Task: estimate the transition-state theory on rev-vdW-DF2//r2SCAN+rVV10 result for the reaction O-H* + Ru(EtCp)2 → O-Ru(EtCp)* + EtCpH (Ru(EtCp)2 = bis(ethylcyclopentadienyl)ruthenium) at a full inhibitor layer of bis(dimethylamino)dimethylsilane (bound by SiMe2(NMe2)2 + H* → SiC4H12N* + C2H7N; 2.0 per nm²) on β-Si3N4(0001) with 6.0 OH/nm² and 6.0 NH/nm² (1.50 nm² cell, gas at 10 Pa) (remark: not checked against measurements; from a constrained structure, not a true saddle; the slab has a lower form; with estimated vibrations).
Answer: Arrhenius activation energy of the reaction from the adsorbed state at 250 °C 4.20 eV, log10 of the rate constant from the adsorbed state in s⁻¹ at 250 °C -27.3 and log10 γ (γ = reaction probability per collision) at 250 °C -41.5

Q: What does transition-state theory on optB88-vdW//r2SCAN+rVV10 give for the reaction SiH(NMe2)3 → Si(NMe2)3* + H* (SiH(NMe2)3 = tris(dimethylamino)silane) at a full inhibitor layer of aniline (bound by aniline → C6H6N* + ½ H2; 2.0 per nm²) on W(110) (clean surface) (1.48 nm² cell, gas at 10 Pa) (remark: not checked against measurements; its electronic state is in doubt; with estimated vibrations)?
A: The Arrhenius activation energy of the reaction from the adsorbed state at 250 °C is 0.70 eV and the log10 of the rate constant from the adsorbed state in s⁻¹ at 250 °C is 3.6.

Task: estimate the transition-state theory on optB88-vdW//r2SCAN+rVV10 result for the reaction O-H* + Si(nPr)Cl3 → O-Si(nPr)Cl2* + HCl (Si(nPr)Cl3 = trichloro(propyl)silane) on a-Al2O3 (7.2 OH/nm²) (1.11 nm² cell, gas at 10 Pa) (remark: r2SCAN+rVV10 missed its lab check on sticking probabilities; includes a surface proton's move; one patch of a glass that a learned potential made; other bonds change too; the slab has a lower form).
Answer: Arrhenius activation energy of the reaction from the adsorbed state at 250 °C 0.09 eV and log10 of the rate constant from the adsorbed state in s⁻¹ at 250 °C 11.6

Q: What does transition-state theory on r2SCAN+rVV10 give for the reaction [C4H9S]* + MoCl5 → Cl* + [C4H9S]MoCl4 at a full inhibitor layer of butanethiol (bound by BuSH + OH* → C4H9S* + H2O; 3.3 per nm²) on a-HfO2 (6.7 OH/nm²) (1.19 nm² cell, gas at 10 Pa) (remark: not checked against measurements; an unconfirmed saddle; one patch of a glass that a learned potential made; with estimated vibrations)?
A: The Arrhenius activation energy of the reaction from the adsorbed state at 400 °C is 0.49 eV, the base-10 logarithm of the Arrhenius A factor for reaction from the adsorbed precursor state in s⁻¹ at 400 °C is 13.2, the log10 of the rate constant from the adsorbed state in s⁻¹ at 400 °C is 9.5 and the log10 γ (γ = reaction probability per collision) at 400 °C is 0.0.

Task: estimate the transition-state theory on optB88-vdW//r2SCAN+rVV10 result for the reaction Ru(EtCp)* + H2 → RuH* + EtCpH on amorphous SiO2 with 4.1 OH per nm², carrying the product of O-H* + Ru(EtCp)(dmpd) → O-Ru(EtCp)* + Hdmpd (1.45 nm² cell, gas at 10 Pa) (remark: not checked against measurements; one patch of a glass that a learned potential made; the precursor's own reaction is doubtful; the reference surface isn't in its lowest form; the reference surface relaxed to a lower form; the saddle may be that of another motion; the slab has a lower form; with estimated vibrations).
Answer: Arrhenius activation energy of the reaction from the adsorbed state at 250 °C 1.36 eV, log10 of the rate constant from the adsorbed state in s⁻¹ at 250 °C -0.4, log10 of the rate constant of the reverse reaction in s⁻¹ at 250 °C 4.1 and base-10 logarithm of the per-site forward rate in s⁻¹ at 250 °C, assuming no reverse reaction -8.0

Task: estimate the transition-state theory on r2SCAN+rVV10 result for the reaction HfCp(OMe)3 → C8H13HfO3* + H* (by C-H scission; HfCp(OMe)3 = (cyclopentadienyl)trimethoxohafnium) on Ru(0001) (clean surface) (1.01 nm² cell, gas at 10 Pa) (remark: this method missed its lab check on sticking probabilities; crowded by its periodic images).
Answer: Arrhenius activation energy of the reaction from the adsorbed state at 250 °C 0.37 eV, base-10 logarithm of the Arrhenius A factor for reaction from the adsorbed precursor state in s⁻¹ at 250 °C 13.0, log10 of the rate constant from the adsorbed state in s⁻¹ at 250 °C 9.4, log10 of the rate constant of the reverse reaction in s⁻¹ at 250 °C 6.8 and log10 γ (γ = reaction probability per collision) at 250 °C 0.0

Task: estimate the transition-state theory on HSE06-D3(BJ)//r2SCAN+rVV10 result for the reaction O-H* + HfCl4 → O-HfCl3* + HCl at a full inhibitor layer of acetylacetone (enol) (bound by Hacac + OH* → C5H7O2* + H2O; 3.0 per nm²), less one molecule per cell, on hydroxylated m-ZrO2(-111) surface (4.5 bridging OH/nm²) (1.33 nm² cell, gas at 10 Pa) (remark: not checked against measurements; a lower path may exist; from a constrained structure, not a true saddle; the reference layer relaxed to a lower form; the top may be a constrained point on the way into the layer; with estimated vibrations).
Answer: Arrhenius activation energy of the reaction from the adsorbed state at 250 °C 1.04 eV, log10 of the rate constant from the adsorbed state in s⁻¹ at 250 °C 3.5 and log10 γ (γ = reaction probability per collision) at 250 °C 0.0

Q: What does transition-state theory on rev-vdW-DF2//r2SCAN+rVV10 give for the reaction [C4H9O3P]H* + Mo(NtBu)2(NMe2)2 → [C4H9O3P]Mo(NtBu)2(NMe2)* + HNMe2 (Mo(NtBu)2(NMe2)2 = bis(tert-butylimido)bis(dimethylamido)molybdenum) at a full inhibitor layer of butylphosphonic acid (bound by BuPO3H2 → PC4H10O3* + ½ H2; 5.9 per nm²), less one molecule per cell, on bare Mo(110) (1.54 nm² cell, gas at 10 Pa) (remark: not checked against measurements; from a constrained structure, not a true saddle; the reference layer relaxed to a lower form; with estimated vibrations)?
A: The Arrhenius activation energy of the reaction from the adsorbed state at 250 °C is 4.66 eV, the log10 of the rate constant from the adsorbed state in s⁻¹ at 250 °C is -35.3 and the log10 γ (γ = reaction probability per collision) at 250 °C is -50.8.

Task: estimate the transition-state theory on rev-vdW-DF2//r2SCAN+rVV10 result for the reaction Ru(chd)(CO)3 → RuC8H7O2* + H* + CO* (in which further bonds part too; Ru(chd)(CO)3 = tricarbonyl(1,3-cyclohexadiene)ruthenium) on Cu(111) (clean surface) (0.88 nm² cell, gas at 10 Pa) (remark: this method missed its lab check on sticking probabilities; a lower, reacted state exists; with estimated vibrations).
Answer: Arrhenius activation energy of the reaction from the adsorbed state at 250 °C 1.15 eV, log10 of the rate constant from the adsorbed state in s⁻¹ at 250 °C 3.3 and log10 γ (γ = reaction probability per collision) at 250 °C -9.9

Q: What does transition-state theory on r2SCAN+rVV10 give for the reaction [C4H9S]* + SiH2I2 → I* + [C4H9S]SiH2I at a full inhibitor layer of butanethiol (bound by BuSH → C4H9S* + ½ H2; 5.6 per nm²) on clean TiN(100) (1.78 nm² cell, gas at 10 Pa) (remark: not checked against measurements; a higher saddle may lie on the way; an unconfirmed saddle; other bonds change too; the reference layer relaxed to a lower form; with estimated vibrations)?
A: The Arrhenius activation energy of the reaction from the adsorbed state at 400 °C is 1.83 eV, the base-10 logarithm of the Arrhenius A factor for reaction from the adsorbed precursor state in s⁻¹ at 400 °C is 13.4, the log10 of the rate constant from the adsorbed state in s⁻¹ at 400 °C is -0.3, the log10 of the rate constant of the reverse reaction in s⁻¹ at 400 °C is 2.2 and the log10 γ (γ = reaction probability per collision) at 400 °C is -16.1.